DFT results

Crystal  Space group  Theory  Result
CLaMo2Si2Y  Cm  r2SCAN  mean interband ε2 from 800 to 2500 nm 29
AgBr2Cl6  C2/c  r²SCAN+rVV10  magnetic moment 0.00 μB per atom
Co2IrPa  P4/mmm  r2SCAN  magnetic moment 0.38 μB per atom
Ba2Sr5Ca2  C2/m  r2SCAN  volume 56.6 Å³ per atom
Al3Ni2PdY3  P-62m  r2SCAN  absorption of a small sphere in water (400 to 700 nm) 16 μm²/μm³; absorption of a small sphere in water (700 to 1350 nm) 7.4 μm²/μm³
GaYZn  Immm  r2SCAN  nearest neighbours (Zn–Ga) 2.51 Å; nearest neighbours (Y–Zn) 3.10 Å
Cr3KMn2Te8  C2/m  r²SCAN+rVV10  magnetic moment 1.22 μB per atom
Tl2CeAs2O6  C2/m  r²SCAN+rVV10 shifted to the HSE06 gap  calculated onset above band gap 0.29 eV; onset of direct absorption at 10 per μm 3.09 eV; direct absorption at 589 nm 0.15 per μm; efficiency of an ideal solar cell 0.5 μm thick by direct absorption 15.6 %
Fe2NbV  P4/mmm  r2SCAN  magnetisation 0.51 T; spin polarisation at Fermi level 11 %
MgRh2Zr  P4/mmm  r2SCAN  nearest neighbours (Zr–Rh) 2.76 Å; nearest neighbours (Mg–Rh) 2.77 Å
HISU  R3m  r²SCAN+rVV10  energy above hull 76 meV/atom; cohesive energy 4.40 eV/atom; density 7.13 g/cm³; formation energy with spin-orbit coupling -1.182 eV/atom
MnNi7As2  I4/mmm  r2SCAN  mean Bader charge (Mn) 0.71 e; mean Bader charge (Ni) -0.03 e; mean Bader charge (As) -0.23 e
Au3InLa2Zn4  P-4m2  r2SCAN  colour CIELAB (L*) 80; colour CIELAB (a*) 0.00; colour CIELAB (b*) 9; colour CIELAB (C*) 9
F6NiSc  R-3  r²SCAN+U  electrons per atom (filled shells, Ni 3d) 7.6; band centre from the valence band top (filled shells, Ni 3d) -4.12 eV; electrons per atom (filled shells, Sc 3d) 1.0; band centre from the valence band top (filled shells, Sc 3d) -2.19 eV; electrons per atom (filled shells, F 2p) 5.6; band centre from the valence band top (filled shells, F 2p) -1.56 eV
L11 AgSbTe2  -  r²SCAN+rVV10  band centre from the Fermi level (filled shells, Te 5s) -11.54 eV; electrons per atom (filled shells, Te 5p) 4.4; band centre from the Fermi level (filled shells, Te 5p) -3.14 eV
Ge2In3Mg3Pt  P-62m  r2SCAN  absorption of a small sphere in water (400 to 700 nm) 9.6 μm²/μm³; absorption of a small sphere in water (700 to 1350 nm) 2.9 μm²/μm³